First-principles data

Task: estimate the r2SCAN with a full core hole result for an O atom (neighbours Ga at 1.82 Å (which has 4 O), Zn at 1.94 Å (4 O), Zn at 1.98 Å (4 O); 2.89 Å from the defect) at an O vacancy (charge +2; the missing O was bonded to 3 Ga; nearest metals Ga at 2.3 Å, Ga at 2.6 Å, Ga at 2.8 Å, Ga at 2.8 Å and Zn at 2.9 Å) in amorphous In-Ga-Zn-O (In:Ga:Zn = 1:3:2) (remark: such values missed their lab check; a learned potential made the glass).
Answer: O K-edge absorption onset shift relative to the same atom without the defect -0.03 eV and change in oxygen K-edge X-ray absorption centroid energy from that of the same atom without the defect -0.19 eV

Task: estimate the r2SCAN+rVV10 result for the reaction Si-N + HCl → Si-Cl + H-N of one molecule with one Si-N bond in amorphous SiOCN (hydrogen content 11 at.%, cell composition Si40O40N18C10H14) (at one 1.69 Å bond picked for a low transition state, with the attacked Si bonded to 2 O and 2 N, and the leaving N to 1 H and 2 Si at angles of 117° and 135° to the bond, at the transition state) (remark: the glass is a bond-switching model; the highest of 2 saddles; the attacked bond doesn't fully break; a higher saddle may lie on the way).
Answer: net Bader charge of the silicon atom under attack 3.13 e, leaving N Bader charge -1.74 e, QTAIM charge of the molecule's Cl atom -0.74 e and transferred-H Bader charge 0.44 e

Q: What does HSE06 give for Sn on Hf's site next to interstitial H in monoclinic HfO2 (P21/c) (charge 0, spin 1/2, about C1 symmetry, nucleus: O with 2 Hf at 2.02 to 2.10 Å and 1 Sn at 2.05 Å, 2.05 Å from the atom with the most spin) (remark: this charge is never the stable one)?
A: The oxygen-17 hyperfine interaction tensor eigenvalue closest to zero is -59.9 MHz, the intermediate-magnitude principal value of the ¹⁷O hyperfine tensor is -60.1 MHz, the ¹⁷O A-tensor eigenvalue of largest magnitude is -92.3 MHz and the core-polarization contribution to the ¹⁷O isotropic hyperfine coupling constant is 7.91 MHz.

Q: What does r2SCAN+rVV10 give for tetragonal (P42/nmc) ZrO2 with uncompensated vacancies on 1.56% of the O sites (stress-free, Zr32O63 cell) (remark: not checked against measurements)?
A: The mean electronic dielectric constant is 5.31.

Q: What does RPBE//rev-vdW-DF2 give for the reaction MoO2Cl2(g) + CH3OH(g) → Mo(s) + CO2(g) + 2 HCl(g) + H2O(g) (remark: this method missed its lab check, putting depositions too far uphill)?
A: The ΔE_elec of reaction is 1.47 eV, the Gibbs reaction energy at 200 °C, all gases at 1 bar each is 0.15 eV, the Gibbs reaction energy at 300 °C, all gases at 1 bar each is -0.09 eV and the Gibbs reaction energy at 400 °C, all gases at 1 bar each is -0.33 eV.

Q: What does HSE06 ΔSCF on r2SCAN+rVV10 geometries give for a Ti atom (bonded to 4 N) of gaseous tetrakis(diethylamido)titanium (Ti(NEt2)4) (isolated molecule) (remark: its calibration, in a metal, may not carry over; less sure for a transition metal in a compound)?
A: The Ti 2p3/2 core ionization energy (vacuum-level reference, calibrated using one measured peak) is 460.38 eV.

Q: What does transition-state theory on r2SCAN+rVV10 give for the reaction Si-N + HF → Si-F + H-N of one molecule with one Si-N bond in silicon-rich a-SiN:H ([H] = 13 at.%, cell composition Si52N56H16) (at one 1.75 Å bond picked as typical, with the attacked Si bonded to 4 N, and the leaving N to 3 Si at angles of 118° and 127° to the bond) (remark: not checked against measurements; the glass is a bond-switching model; the attacked bond doesn't fully break; a higher saddle may lie on the way; no tunnelling or back reaction)?
A: The log10 of the attempt frequency in s⁻¹ at 25 °C, including the zero-point energy factor is 12.0, the log10(k/s⁻¹) at 400 °C, with the molecule already next to the bond is -0.3, the log10 of the reaction rate per bond in s⁻¹ at 400 °C, in equilibrium with the gas at 1 bar is -2.7, the log10 of the attempt frequency in s⁻¹ at 400 °C, including the zero-point energy factor is 11.9, the log10(k/s⁻¹) at 900 °C, with the molecule already next to the bond is 4.9 and the log10 of the reaction rate per bond in s⁻¹ at 900 °C, in equilibrium with the gas at 1 bar is 0.7.

Q: What does r2SCAN ΔSCF give for an In atom (neighbours O at 2.10, 2.11, 2.12, 2.12 and 2.17 Å; nearest metal In at 3.03 Å) in amorphous In-Ga-Zn oxide (In:Ga:Zn = 5:1:3) (defect-free, quenched sample 2) (remark: not checked against measurements; a learned potential made the glass)?
A: The core-electron binding energy shift ΔCEBE of In 3d from the In mean in the defect-free film is -0.05 eV.

Q: What does ωB97X-D3(BJ) give for gaseous GaCl2(NH2)⁺ (doublet, cation of: amidodichlorogallium)?
A: The zero-point energy correction is 0.731 eV, the minimum harmonic frequency ω_min is 122 1/cm and the maximum harmonic vibrational wavenumber is 3535 1/cm.

Task: estimate the rev-vdW-DF2 result for cyclo[CH2CH2CH2CH2CH2CH] adsorbed on Rh(111).
Answer: nearest surface Rh distance from adsorbate C 2.12 Å and maximum C–C bond distance in the adsorbate 1.53 Å

Q: What does ωB97M-V//ωB97X-D3(BJ) give for the gas-phase dissociative ionization e⁻ + AsH2(NEt2) → AsH2 + NEt2⁺ (rearranged) + 2 e⁻ (remark: not checked against measurements)?
A: The thermochemical reaction threshold ΔE(0 K) is 7.27 eV.

Q: What does CCSD(T)//ωB97X-D3(BJ) give for the capture of a free electron by vapor-phase Nb(NH2)3 with dissociation to Nb(NH2)2⁻ + NH2 (remark: not checked against measurements; spin-contaminated)?
A: The thermochemical reaction threshold ΔE(0 K) is 3.39 eV.